- amorphous SiO2 with 4.1 OH per nm², reaction O-H* + O-InCl2* → (O)2InCl* + HCl (later ligand exchange; following O-H* + InCl3 → O-InCl2* + HCl; the grafted In is bonded to one O and one OH of the surface), 1.45 nm² cell: r2SCAN+rVV10 (remark: one patch of a glass that a learned potential made) position of the slab's highest filled level on the vacuum scale prior to the reaction step -8.30 eV, lowest unoccupied energy level of the starting slab with respect to vacuum -3.14 eV